crystal & system & functional & remark & result \\
\hline
H_i point defect near the interface of a-Al2O3 on a-InGa3Zn2O8 & 0.6 Å into the amorphous InGa3Zn2O8 from interface 1, bonded to 1 O at charge +1, bonded to 1 Ga + 1 Zn at charge -1 & r²SCAN & one site in one model; shallow levels aren't counted & stable charge q between the valence and conduction band edges of a-InGa3Zn2O8 1 e \\
[Zn(CH2N5)(H2O)5]⁺(aq) ⇌ [Zn(CH2N5)(OH)(H2O)2](aq) + 2 H2O + H⁺(aq) & ligand, in any protonation state: 5-aminotetrazolate & r2SCAN-D4/SMD//B3LYP-D4 with no outer waters and a literature proton hydration energy & the same calculation in ωB97M-V/SMD missed its lab check; the method's mean absolute error on like measurements is 4.0 log units & −log K_a at 25 °C 8.7 \\
the aqueous cleavage of the Si-N bond of Si(NH2)2F-NHSiH3 (a cluster model of silicon nitride) by HF & 4 further explicit waters, etchant at 1 mol/L, associative path & ωB97M-V/SMD//B3LYP-D4 & this method missed its lab check & electronic energy change on forming the reactant complex from the isolated reactants -50.4 kJ mol⁻¹; ΔE‡_el (separated reactants → TS1, Si-F bond formation) -43.9 kJ mol⁻¹; E_el(INT1, adduct) − E_el(separated reactants) -129.6 kJ mol⁻¹; TS2 electronic energy referenced to the free reactants (Si-O bond-forming step) -71.1 kJ mol⁻¹; electronic energy of the second intermediate (adduct) relative to the isolated reactants -79.3 kJ mol⁻¹; electronic energy change from the separate reactants to transition state 3 (2 hydrogen transfers) -70.5 kJ mol⁻¹ \\
gas-phase oxidative addition Rh(EtCp) + NH3 → RhH(EtCp)(NH2) & - & transition-state theory with Eckart tunneling on ωB97M-V//ωB97X-D3(BJ) & this method missed its lab check on rates; needs a change of spin, so may be far slower; may be far slower at low pressure & common logarithm of the limiting high-pressure second-order rate constant in cm³/(molecule·s) at 100 °C via the triplet pathway -17.3; common logarithm of the limiting high-pressure second-order rate constant in cm³/(molecule·s) at 200 °C via the triplet pathway -16.6; common logarithm of the limiting high-pressure second-order rate constant in cm³/(molecule·s) at 300 °C via the triplet pathway -16.0; common logarithm of the limiting high-pressure second-order rate constant in cm³/(molecule·s) at 400 °C via the triplet pathway -15.6 \\
amorphous InGaZnO4 cooled from the melt at 270 K/ps & In atom (neighbours O at 2.07, 2.12, 2.16 and 2.28 Å; H at 1.92 Å; nearest metal Ga at 3.11 Å; 1.92 Å from the defect) at an O vacancy holding one H (charge +1; as H on metal; the missing O was bonded to 2 In and 2 Zn; nearest metals In at 1.9 Å, In at 2.4 Å, Zn at 2.8 Å, Zn at 2.8 Å and Zn at 3.0 Å) & LAK ΔSCF on r2SCAN geometries & not checked against measurements; a learned potential made the glass; without the cell's charged background, about 0.2 eV higher per unit of positive charge & ΔE_B(In 3d) with respect to the pristine-film In average 0.44 eV \\
monoclinic ZrO2(-111) hydroxylated to 4.5 bridged OH groups/nm² & surface Zr atom (bonded to 6 O and H; 1.3 Å below the adsorbate-free surface's top heavy atom) beside reacted B2H6 (rearranged), coverage 0.75 per nm² & PBEsol ΔSCF on r2SCAN+rVV10 geometries & its lab check passed, but had no case like this; its calibration, in a metal, may not carry over; other products may be lower; less sure for a transition metal in a compound & Zr 3d5/2 binding energy (referenced to the vacuum level of the adsorbate-free surface, calibrated to one measured line) 186.16 eV \\
aqueous conversion of [SiO2F2]²⁻ (tetrahedral, singlet) to [SiF2(OH)4]²⁻ (octahedral, singlet) & balanced by liquid water & r2SCAN-D4/SMD//B3LYP-D4 with no outer waters & not checked against measurements & standard Gibbs energy change at 25 °C 4.1 kJ mol⁻¹ \\
tetragonal P42/nmc phase of HfO2 with Y (12.5% of cation sites) and Ge (6.25% of cation sites), charge-balanced by vacancies on 3.12% of the O sublattice & stress-free, one quasi-random Hf26Y4Ge2O62 cell & HSE06 on r2SCAN+rVV10 geometries & not checked against measurements; the tetragonal cell is distorted, and is tetragonal only on average & top of the occupied states relative to that of the polar Pca2_1 phase, anion-aligned -0.08 eV; conduction band minimum relative to that of the polar Pca21 phase (aligned at the anions) 0.59 eV \\
one ruthenium adatom on a 1×1 commensurate copper overlayer two atomic layers thick on Rh(111) & - & transition-state theory on r2SCAN+rVV10 & not checked against measurements; the program warned about an electronic state; the slab's magnetism may be an artefact; the added element's arrangement is assumed; the prefactor is assumed, and may be tenfold off; only a scale, as the barrier is under 3 kT & single-path hopping rate in the most favorable direction at 25 °C 7.6e+11 s⁻¹; single-path hopping rate in the most favorable direction at 100 °C 1.5e+12 s⁻¹; single-path hopping rate in the most favorable direction at 250 °C 3.3e+12 s⁻¹; single-path hopping rate in the most favorable direction at 400 °C 5.5e+12 s⁻¹ \\
gas-phase reaction TiCl3(OAc)⁻ → TiCl2(OAc) + Cl⁻ & - & ωB97M-V//ωB97X-D3(BJ) & not checked against measurements & D(0 K) 2.35 eV \\
gas-phase ion-pair formation e⁻ + RuCpMe(CO)2 → RuCpMe(CO)⁻ + CO⁺ + e⁻ & - & B2GP-PLYP-D3(BJ)//ωB97X-D3(BJ) & not checked against measurements & minimum energy thermochemically required for the reaction at 0 K 14.96 eV \\
gas-phase dissociative electron attachment e⁻ + SnMe3(iPr) → SnMe2(iPr)⁻ + CH3 & - & ωB97M-V//ωB97X-D3(BJ) & not checked against measurements & minimum energy thermochemically required for the reaction at 0 K 1.34 eV \\